First-principles data

ωB97X gives BaOBr (space group C2/m) a computed bandgap energy of 9.33 eV.

rVV10 predicts that niobium disulfide (space group R-3m) (at 1.5 GPa) has a lowest zone-center optical phonon frequency (negative if imaginary) of 209.0 cm^-1.

DD-PBE0 gives AuZn2AlTe4 (space group I-42m) a computed minimum direct band gap of 1.406 eV.

r2SCAN+SOC gives Li2MgCdBiSb (space group Pmm2) (+1.8% shear strain between [001] and [100]) an elastic strain energy of 0.716 meV/atom and a shear component of the stress tensor of 0.501 GPa.

r2SCAN gives Ta2NbIr (space group P4/mmm) an electronic density of states near the Fermi level (within about 0.2 eV) of 0.633 states/eV per atom and a mean magnitude of the group velocity on the Fermi surface of 4.536 10⁵ m/s.

PBEsol predicts that cadmium silicon phosphide chalcopyrite ((100) in-plane biaxial strain of +1%) (remark: without LO-TO splitting) has an ω_max(Γ) of 469 cm^-1.

OFR2 predicts that RuCu8 (space group I4/mmm) (remark: doubtful: it includes the strain energy of another functional's geometry) has a ΔEf of 0.14 eV atom⁻¹.

PBEsol gives hafnium ditelluride (space group C2/m) an electronic density of states near the Fermi level (within about 0.4 eV) of 0.283 states/eV per atom.

r2SCAN predicts that cubic potassium tantalate has a unit-cell parameter a of 3.990 Å, a density of 7.006 g/cm^3, a mean nearest-neighbour (NN) spacing of 2.160 Å, a minimum first-shell coordination distance d_min of Ta of 1.995 Å and a longest center-to-vertex distance in the Ta coordination polyhedron of 1.995 Å. As measured, it has a = 3.99 Å (cubic perovskite, 298 K) and a density of 7.012 g/cm³ (cubic perovskite).

r2SCAN+D3(BJ)-ATM gives Ca2ThS4 (space group Cmmm) (ε_[001] = -1.5%, uniaxial) a mean atomic volume of 26.8 Å3/atom.

PBEsol+DMFT predicts that PdAuO2 (space group R-3m) (at the lattice parameters of PdGaO2) has a computed bandgap energy of 0.00 eV.

r2SCAN predicts that SnPb2CGe2 (space group I-4m2) (remark: without LO-TO splitting) has an ω_max(Γ) of 414 cm^-1.

PBEsol predicts that SrNbNO2 (space group Ima2) has a lowest zone-center optical phonon frequency (negative if imaginary) of -87.38 cm^-1.

PBEsol gives Sr8Co3Ru (space group Pm-3m) a K0 of 20 GPa.

MACE-MPA-0 (machine-learned potential) gives NbMo5Ir2 (space group P-4m2) a K0 of 227 GPa.

PET-MAD-S 1.6 (machine-learned potential) predicts that silver tetraiodozincate (space group P-42m) has a K0 of 17 GPa.

r2SCAN-L gives ZrTiW2Si2 (space group P4mm) a mean atomic volume of 16.5 Å3/atom.

HSE06 predicts that LaScPt2Zn (space group I-4m2) (+1.5% biaxial strain in the (001) plane) has a mean atomic volume of 21.3 Å3/atom.

r2SCAN+D3(BJ)-ATM+SOC gives Cu2SnCl6 (space group R3) a ΔEf of -0.93 eV atom⁻¹.

MACE-MPA-0 (machine-learned potential) predicts that Zr3Si4C7 (space group R3m) has a mean atomic volume of 13.1 Å3/atom.

PET-OMAD-S (machine-learned potential) gives NbTa3 (space group Immm) (at 8 GPa) a lowest zone-center optical phonon frequency (negative if imaginary) of 88.64 cm^-1.

rVV10 predicts that TiMo3S6Te2 (space group P3m1) ((0001) in-plane biaxial strain of +1.5%) has an electronic density of states near the Fermi level (within about 0.4 eV) of 0.240 states/eV per atom, an elastic strain energy of 5.779 meV/atom and a mean in-plane stress (negative in compression) of 2.875 GPa.

PBEsol gives V2Al3 (space group C2/m) an electronic density of states near the Fermi level (within about 0.2 eV) of 0.402 states/eV per atom.

MS1 predicts that LuAP (space group R32) has a ΔEf of -3.25 eV atom⁻¹.